## rhombohedral GdCuO2 (R-3m)
r2SCAN results
vibrational Helmholtz energy A_vib at 50 K: 52 meV atom⁻¹
vibrational Helmholtz energy A_vib at 100 K: 49 meV atom⁻¹
vibrational Helmholtz energy A_vib at 200 K: 34 meV atom⁻¹
vibrational Helmholtz energy A_vib at 298 K: 11 meV atom⁻¹
vibrational Helmholtz energy A_vib at 600 K: -99 meV atom⁻¹
vibrational Helmholtz energy A_vib at 1000 K: -301 meV atom⁻¹

## rock-salt LuBi
r2SCAN+rVV10 results
vibrational Helmholtz energy A_vib at 50 K: 15 meV atom⁻¹
vibrational Helmholtz energy A_vib at 100 K: 7 meV atom⁻¹
vibrational Helmholtz energy A_vib at 200 K: -25 meV atom⁻¹
vibrational Helmholtz energy A_vib at 298 K: -69 meV atom⁻¹
vibrational Helmholtz energy A_vib at 600 K: -249 meV atom⁻¹
vibrational Helmholtz energy A_vib at 1000 K: -547 meV atom⁻¹

## quadruple perovskite TmCu3Fe4O12
r2SCAN+U results
vibrational Helmholtz energy A_vib at 50 K: 67 meV atom⁻¹
vibrational Helmholtz energy A_vib at 100 K: 65 meV atom⁻¹
vibrational Helmholtz energy A_vib at 200 K: 57 meV atom⁻¹
vibrational Helmholtz energy A_vib at 298 K: 41 meV atom⁻¹
vibrational Helmholtz energy A_vib at 600 K: -43 meV atom⁻¹
vibrational Helmholtz energy A_vib at 1000 K: -211 meV atom⁻¹

## orthorhombic NdCoO3
r2SCAN+U results
vibrational Helmholtz energy A_vib at 50 K: 66 meV atom⁻¹
vibrational Helmholtz energy A_vib at 100 K: 65 meV atom⁻¹
vibrational Helmholtz energy A_vib at 200 K: 57 meV atom⁻¹
vibrational Helmholtz energy A_vib at 298 K: 41 meV atom⁻¹
vibrational Helmholtz energy A_vib at 600 K: -42 meV atom⁻¹
vibrational Helmholtz energy A_vib at 1000 K: -209 meV atom⁻¹

## monoclinic Y(SeO3)F (P2_1/c)
r2SCAN results
vibrational Helmholtz energy A_vib at 50 K: 62 meV atom⁻¹
vibrational Helmholtz energy A_vib at 100 K: 60 meV atom⁻¹
vibrational Helmholtz energy A_vib at 200 K: 50 meV atom⁻¹
vibrational Helmholtz energy A_vib at 298 K: 31 meV atom⁻¹
vibrational Helmholtz energy A_vib at 600 K: -62 meV atom⁻¹
vibrational Helmholtz energy A_vib at 1000 K: -242 meV atom⁻¹

## hexagonal Pt2Te (P6_3/mmc)
r2SCAN results
vibrational Helmholtz energy A_vib at 50 K: 20 meV atom⁻¹
vibrational Helmholtz energy A_vib at 100 K: 14 meV atom⁻¹
vibrational Helmholtz energy A_vib at 200 K: -12 meV atom⁻¹
vibrational Helmholtz energy A_vib at 298 K: -51 meV atom⁻¹
vibrational Helmholtz energy A_vib at 600 K: -212 meV atom⁻¹
vibrational Helmholtz energy A_vib at 1000 K: -486 meV atom⁻¹

## monoclinic Sr3Al2P4 (C2/c)
r2SCAN results
vibrational Helmholtz energy A_vib at 50 K: 39 meV atom⁻¹
vibrational Helmholtz energy A_vib at 100 K: 36 meV atom⁻¹
vibrational Helmholtz energy A_vib at 200 K: 20 meV atom⁻¹
vibrational Helmholtz energy A_vib at 298 K: -6 meV atom⁻¹
vibrational Helmholtz energy A_vib at 600 K: -127 meV atom⁻¹
vibrational Helmholtz energy A_vib at 1000 K: -346 meV atom⁻¹

## K2C2O4 (Pbam)
r2SCAN results
vibrational Helmholtz energy A_vib at 50 K: 93 meV atom⁻¹
vibrational Helmholtz energy A_vib at 100 K: 91 meV atom⁻¹
vibrational Helmholtz energy A_vib at 200 K: 78 meV atom⁻¹
vibrational Helmholtz energy A_vib at 298 K: 58 meV atom⁻¹
vibrational Helmholtz energy A_vib at 600 K: -36 meV atom⁻¹
vibrational Helmholtz energy A_vib at 1000 K: -211 meV atom⁻¹

## tetragonal AgCuCdSiTe4 (I-4)
r2SCAN+rVV10 results
vibrational Helmholtz energy A_vib at 50 K: 23 meV atom⁻¹
vibrational Helmholtz energy A_vib at 100 K: 16 meV atom⁻¹
vibrational Helmholtz energy A_vib at 200 K: -12 meV atom⁻¹
vibrational Helmholtz energy A_vib at 298 K: -51 meV atom⁻¹
vibrational Helmholtz energy A_vib at 600 K: -213 meV atom⁻¹
vibrational Helmholtz energy A_vib at 1000 K: -489 meV atom⁻¹

## monoclinic Mg2NiO3 (C2/m)
r2SCAN+U results
vibrational Helmholtz energy A_vib at 50 K: 70 meV atom⁻¹
vibrational Helmholtz energy A_vib at 100 K: 70 meV atom⁻¹
vibrational Helmholtz energy A_vib at 200 K: 64 meV atom⁻¹
vibrational Helmholtz energy A_vib at 298 K: 52 meV atom⁻¹
vibrational Helmholtz energy A_vib at 600 K: -20 meV atom⁻¹
vibrational Helmholtz energy A_vib at 1000 K: -172 meV atom⁻¹

## alpha-Pb3V2O8
r2SCAN results
vibrational Helmholtz energy A_vib at 50 K: 58 meV atom⁻¹
vibrational Helmholtz energy A_vib at 100 K: 54 meV atom⁻¹
vibrational Helmholtz energy A_vib at 200 K: 37 meV atom⁻¹
vibrational Helmholtz energy A_vib at 298 K: 11 meV atom⁻¹
vibrational Helmholtz energy A_vib at 600 K: -103 meV atom⁻¹
vibrational Helmholtz energy A_vib at 1000 K: -310 meV atom⁻¹

## trigonal MgBr2 (P-3m1)
r2SCAN+rVV10 results
vibrational Helmholtz energy A_vib at 50 K: 27 meV atom⁻¹
vibrational Helmholtz energy A_vib at 100 K: 22 meV atom⁻¹
vibrational Helmholtz energy A_vib at 200 K: 0.0 meV atom⁻¹
vibrational Helmholtz energy A_vib at 298 K: -34 meV atom⁻¹
vibrational Helmholtz energy A_vib at 600 K: -180 meV atom⁻¹
vibrational Helmholtz energy A_vib at 1000 K: -433 meV atom⁻¹